Simulation summary

Task: estimate the DFT-PBE result for CGeSi4Sn2 (Pm).
Answer: volume 21.6 Å³ per atom